Calculated properties

the AbC AcB-stacked antiparallel heterobilayer of CdI$_{2}$-type ZnBr$_{2}$ (top) and ZrS$_{2}$ (bottom) (bottom-up stacking notation, uppercase anions, strained into a commensurate 1×1 cell) was studied in r2SCAN+rVV10 (remark: not checked against measurements), where its energy of the valence band top at the Gamma point measured from the vacuum level above equals -6.755 eV, its proportion of the valence-band-edge state localised in layer 1 from the bottom equals 100 %, its proportion of the valence-band-edge state localised in layer 2 from the bottom equals 0.00 %, its conduction band edge at M with respect to the vacuum level above the slab equals -5.166 eV, its proportion of the conduction-band-edge state localised in layer 1 from the bottom equals 100 % and its proportion of the conduction-band-edge state localised in layer 2 from the bottom equals 0.00 %. the reaction of adsorbed ZrF$_{4}$ with adsorbed AlH$_{3}$ to adsorbed AlH$_{3}$F and adsorbed ZrF$_{3}$ on Al-terminated D0₂₃-ZrAl$_{3}$(110) was studied in harmonic transition-state theory on r2SCAN+rVV10//rev-vdW-DF2 (remark: the same calculation in rev-vdW-DF2 missed its lab check on barriers), where its lg(k$_{f}$/s⁻¹) at 200 °C, site-normalised, unit coverages equals -1.2, its lg(k$_{f}$/s⁻¹) at 300 °C, site-normalised, unit coverages equals 1.4, its lg(k$_{f}$/s⁻¹) at 400 °C, site-normalised, unit coverages equals 3.2 and its log10 of the site-normalized backward rate constant in s⁻¹ at unit coverages, 300 °C equals 9.7. The S–S complex (S$_{O}$–S$_{O}$) in monoclinic HfO$_{2}$ (space group P2$_{1}$/c, monoclinic) (charge -1, spin 1/2, on the O site with 3 Hf at a mean 2.08 Å and the O site with 3 Hf at a mean 2.08 Å, about C1 symmetry, nucleus: O with 3 Hf at 2.00 to 2.13 Å, 3.28 Å from the atom with the most spin) was studied in r2SCAN on HSE06 geometries (remark: in a test radical the isotropic part was over 25% off the all-electron value), where its ¹⁷O A$_{iso}$ equals -14.9 MHz and its uniaxial hyperfine constant b of the oxygen-17 nucleus (A∥ = a + 2b) equals -4.69 MHz. Within r2SCAN molecular dynamics, the recoil ejection of H from the surface of H/Si(110) (initially one H atop each surface Si) with 4.8 × 10¹⁴ cm⁻² of added HCl (4.299 eV primary knock-on atom H, 0.81 Å deeper than the outermost atom, 1 H–Si bond to the slab, directed along the normal toward vacuum, 1.25 nm² cell, 0 K, one simulation) is found to have a H kinetic energy perpendicular to the surface at 1.92 fs of 3.71 eV, a H kinetic energy perpendicular to the surface at 4.11 fs of 2.31 eV, a H kinetic energy perpendicular to the surface at 6.99 fs of 0.98 eV, a H kinetic energy perpendicular to the surface at 11.06 fs of 0.44 eV, a H kinetic energy perpendicular to the surface at 18.39 fs of 0.23 eV and a H kinetic energy perpendicular to the surface at 25.87 fs of 0.19 eV. the intermediate in the aqueous oxidation of the Si-H bond of SiH2(GeH3)-H (a cluster model of SiGe) by peracetic acid with HF (3 further explicit waters, etchant at 1 mol/L, its parts already together, multistep oxidation; at this point: adduct) was studied in ωB97M-V/SMD//B3LYP-D4, where its Wiberg index of the scissile Si–H bond to the leaving group equals 0.89, its IAO-derived charge of the silicon center equals 0.62 e, its IAO atomic charge on the departing H atom equals -0.18 e and its Wiberg bond index (WBI) for the new Si-O bond equals 0.29. anatase TiO$_{2}$ co-doped with 1 Be and 1 W on Ti sites per 16 formula units (space group P1, lowest-energy configuration sampled, fully relaxed at zero pressure, a ≤ b in the parent anatase frame, single domain, strain held fixed, 0 K) was studied in LDA (remark: the same calculation in r2SCAN+rVV10 missed its lab check; the cell is polar, so this may be a frozen ferroelectric's response), where its orientationally averaged static dielectric constant equals 41.4, its total (electronic + ionic) dielectric constant along a equals 49.0, its static ε$_{r}$ along b equals 50.5 and its c-axis static dielectric constant equals 24.6. Within r2SCAN-D4/SMD//B3LYP-D4, HF$_{2}$⁻-driven scission of the Hf–O bond of Hf(OH)$_{3}$–OY(OH)$_{2}$(H$_{2}$O), a cluster model of doped or mixed HfO$_{2}$, in aqueous solution (3 additional explicit water molecules, 1 M etchant, pathway in which the metal first binds the incoming group) (remark: this method missed its lab check; the change with temperature is unreliable; the metal has fewer neighbors than in many solids, so may react far more easily than its film; the metal may hold too few waters; ωB97M-V's barriers on metals are below measured ones; forms with a further bridge, which can be much lower, were left out) is found to have a common logarithm of the transition-state theory (TST) rate per bond per second in 1 molar etchant at 80 °C of 3.2. An O atom (of a hydroxyl; neighbours Ga at 1.86 Å (which has 4 O), Ga at 1.95 Å (5 O); H at 1.009 Å; 1.01 Å from the defect) at interstitial H (charge +1; as a hydroxyl; nearest metals Ga at 2.4 Å, Ga at 2.4 Å, Ga at 2.6 Å, Ga at 2.7 Å and Ga at 3.4 Å) in a-Ga$_{2}$O$_{3}$ was studied in LAK ΔSCF on r2SCAN geometries (remark: a learned potential made the glass; without the cell's charged background, about 0.2 eV higher per unit of positive charge), where its ΔE$_{B}$(O 1s) with respect to the pristine-film O average equals 1.54 eV. Within ωB97M-V/SMD//B3LYP-D4, aqueous-phase scission of the silicon–nitrogen bond in Si(CH$_{3}$)(NH$_{2}$)$_{2}$-NHSiH$_{3}$ (a molecular model for SiCN) by the H$_{2}$F$_{3}$⁻ ion (3 added explicit waters, c(etchant) = 1 mol/L, along the associative path) (remark: this method missed its lab check) is found to have an electronic energy ΔE of the product complex referenced to the free reactants of -156.1 kJ/mol. a Si vacancy near the interface of Al2O3 on Si(001) (1.8 Å into the Si from interface 2, the lower (001) face of Si against Al2O3, at a site bonded to 4 Si, Fermi level at the VBM of Si, against Si) was studied in HSE06 (remark: one site in one model; a nearby site is lower; a lower state of another sort isn't counted; includes a wider rearrangement of the stack; the carrier is trapped on other atoms nearby; not checked against measurements), where its E$_{form}$(q = -1) equals 2.86 eV and its E$_{form}$(q = -2) equals 3.99 eV. Within RPBE//r2SCAN+rVV10, the reaction N-SiBr3* + NH3 → N-SiBr2(NH2)* + HBr (co-reactant's ligand exchange; following N-H* + SiBr4 → N-SiBr3* + HBr; the grafted Si is bonded to one NH of the surface) on β-Si3N4(0001) with 6.0 NH2 and 6.0 NH per nm² (1.50 nm² cell) (remark: r2SCAN+rVV10 missed its lab check on barriers) is found to have a highest minimum-to-saddle barrier of 0.59 eV, a saddle-point energy relative to the reactant asymptote of 0.74 eV, a reverse activation energy (largest rise from a minimum to a saddle point) of 0.56 eV and a maximum rise in energy from any state to a later one on the full reaction and desorption profile of 0.74 eV. the reaction CH3* → CH2* + H* on Ru/Si-terminated CsCl-type RuSi(110) precovered with 8.2 CH3 per nm² (in-plane cell area 0.97 nm²) was studied in harmonic transition-state theory on rev-vdW-DF2 (remark: this method missed its lab check on clean surfaces' barriers; the surface itself rearranges; the layer rearranges into a higher form than its reference, and a lower one may exist), where its log10 of the forward rate coefficient in s⁻¹ at 200 °C equals 10.5, its log10 of the forward rate coefficient in s⁻¹ at 300 °C equals 10.9, its log10 of the forward rate coefficient in s⁻¹ at 400 °C equals 11.2 and its log10 of the site-normalized backward rate constant in s⁻¹ at unit coverages, 300 °C equals 9.0. Within RPBE ΔSCF on r2SCAN+rVV10 geometries, an O atom (in CO; bonded to C) of the adsorbed product of the step Ni(CO)4 → Ni(CO)3* + CO* on Al(111) (clean surface) (surface coverage 0.91 nm⁻²) (remark: its lab check passed, but had no case like this; the product may have lower forms) is found to have an O 1s binding energy (referenced to the Fermi level, calibrated to one measured line) of 532.45 eV. Within optB88-vdW//rev-vdW-DF2, HCHO(a) → HCO(a) + H(a) on Ru(0001) precovered with 1.3 2,3-dimethylbutadiene/nm² (1.59 nm² cell, dmbd: 2,3-dimethylbutadiene) (remark: the same calculation in rev-vdW-DF2 missed its lab check on clean surfaces' barriers) is found to have an E$_{TS}$ − E$_{IS}$, with the adsorbed reactant as initial state of 0.24 eV. A C atom (bonded to N and 2 C) of intact adsorbed benzotriazole on Co(0001) (clean surface) (surface coverage 1.19 nm⁻²) was studied in RPBE ΔSCF on r2SCAN+rVV10 geometries (remark: not checked against measurements), where its core-level C 1s binding-energy shift (relative to C bonded to N and 2 C in gaseous benzotriazole, 1.36, 1.39 and 1.41 Å from its heavy neighbours, after adding the adsorbate-free surface's work function) equals -1.08 eV. Vacancy-mediated migration of Zn in intermetallic PtAl$_{2}$ (space group Fm$\bar{3}$m, cubic) (substitutional on the Al site, paired with an Al vacancy, chemical potentials limited by the elemental phases or spontaneous vacancy formation, competing compounds neglected) was studied in RPBE on r2SCAN geometries (remark: the same calculation in r2SCAN missed its lab check; diffusion in real samples may be far faster), where its E$_{a}$ for diffusion, equilibrium c$_{v}$, Pt-rich equals 1.67 eV and its E$_{a}$ for diffusion, equilibrium c$_{v}$, Al-rich equals 2.99 eV. the SiHCl$_{3}$* → SiHCl$_{2}$* + Cl* elementary reaction on Si-terminated NiSi$_{2}$ ((111) facet) with an Cl precoverage of 8.7 per nm² (in-plane cell area 1.15 nm²) was studied in RPBE//rev-vdW-DF2 (remark: the surface itself rearranges; the layer rearranges into a higher form than its reference, and a lower one may exist; an adsorbed state may be short-lived; the barrier may be too high, as the path starts above the reactants' lowest state), where its E$_{a}$,rev (from separately adsorbed products) equals 1.06 eV. Within RPBE on rescaled r2SCAN geometries, interstitial F in NbC (space group Fm-3m) (most stable site, F taken from F2 gas) (remark: not checked against measurements; the defect's cell may have distorted, which slightly raises its energy) is found to have a solution energy without ZPE correction of 1.77 eV and a ZPE-corrected solution energy (ZPE from r2SCAN) of 1.79 eV. Within r2SCAN, V migration by the interstitial mechanism in cubic Y2O3 (space group Ia-3) (path: the lowest for long-range travel, charge +2) (remark: the supercell may bias an open shell's anisotropy; not checked against measurements) is found to have a diffusion barrier at -1.5% volume change under isotropic (hydrostatic) strain of 2.479 eV, a diffusion barrier at +1.5% volume change under isotropic (hydrostatic) strain of 2.339 eV, an E$_{m}$ at -2% biaxial (001) in-plane strain, most favourable orientation of 2.408 eV, an E$_{m}$ at +2% biaxial (001) in-plane strain, most favourable orientation of 2.227 eV, an activation energy for migration in the most favorable orientation, uniaxially stressed along [110] to -1% strain of 2.373 eV and an activation energy for migration in the most favorable orientation, uniaxially stressed along [110] to +1% strain of 2.355 eV. Within ωB97M-V//r2SCAN+rVV10, the ligand transfer F* + SOCl2 → Cl* + SOFCl, which hands Cl to a top Ga atom (originally bonded to 5 F) on GaF3(01-12) at its fivefold site (2.01 nm² cell) (remark: r2SCAN+rVV10 missed its lab check on barriers; a more strongly bound state lies off this path; the barrier may be largely the molecule's release from another site; the ligand ends on another atom) is found to have an effective activation energy E$_{a}$,eff (largest uphill climb from any state to a later one, desorption included) of 1.07 eV. the aqueous cleavage of the Si-Si bond of SiF3-SiH2PH2 (a cluster model of phosphorus-doped silicon) by OH⁻ (3 further explicit waters, etchant at 1 mol/L, associative path) was studied in ωB97M-V/SMD//B3LYP-D4 (remark: this method missed its lab check), where its electronic energy of INT1 (adduct) relative to the isolated reactants equals -146.5 kJ/mol, its electronic energy of transition state 2, where the silicon–silicon bond breaks, relative to infinitely separated reactants equals -70.2 kJ/mol, its electronic energy of IM2 (bond cleaved, new group attached to the centre) with respect to the isolated reactants equals -79.9 kJ/mol, its E$_{rel}$ of TS3 (2 H transfers, electronic energy, zero at isolated reactants) equals -74.8 kJ/mol and its electronic energy ΔE of the product complex referenced to the free reactants equals -252.0 kJ/mol. Within HSEsol, the Si–Mg complex (Si$_{Al}$–Mg$_{Al}$) in rhombohedral perovskite LaAlO$_{3}$ (lowest-energy configuration for each charge state) (remark: rough, as the host's stress is far from linear; not checked against measurements) is found to have a relaxation volume ΔV$_{rel}$ of the +2 charge state, Fermi energy at the valence band edge of 3.9 Å³ and a relaxation volume for q = +2, E$_{F}$ at the CBM of 0.4 Å³. Within HSE06, Al on Sn's site in rutile SnO2 (space group P42/mnm) (net spin 2 μB at charge +1 and 1 μB at charge 0) (remark: from an extrapolated curve; such values missed their lab check) is found to have a Franck–Condon energy E$_{FC}$ in final charge state +1, from the ground-state geometry of initial charge state 0 of 1.09 eV and a Huang–Rhys S of the final charge state +1 after a vertical transition at the geometry of charge state 0 of 33. three-step thermal ALD of Ti$_{5}$Si$_{3}$ with Ti(CH$_{3}$)Cl$_{3}$, SiH$_{4}$ and H$_{2}$ pulses, in that order, on Ti$_{5}$Si$_{3}$(0001) with mixed Si–Ti termination (doses: 10 Pa for 2 s then 100 Pa for 10 s then 100 Pa for 10 s, with 5 s purges) was studied in a mean-field microkinetic model on RPBE//rev-vdW-DF2 (worse than guessing on published processes) (remark: this model missed its lab check; growth from the precursor alone may be false; the model has no sink for the precursor's carbon, so any that stays limits growth; saturation is unsure, as dense layers rebuild the surface; no growth of Ti5Si3, with solid SiC favoured; that may be false, as this functional puts deposition too far uphill; the precursor alone deposits more if its residues can form a compound), where its net Si growth per cycle at 300 °C equals 0.00 atoms/nm² and its net Ti growth per cycle at 300 °C equals 0.00 atoms/nm².